When an inhibitor layer of trimethoxy(phenyl)silane (bound by SiPh(OMe)3 → SiC9H13O3* + ½ H2) on bare Mo(110) (1.54 nm² cell, 0.7 molecules per nm²) is calculated with r2SCAN+rVV10, the mean C-Mo bond length to the surface is 2.44 Å, the mean O-Mo bond length to the surface is 2.23 Å, the average Bader charge on each molecule's largest adsorbed fragment is -1.80 e and the inhibitor-induced change in the dipole moment of the cell, relative to the uninhibited surface, positive if its positive end points away from the surface is 1.02 e Å.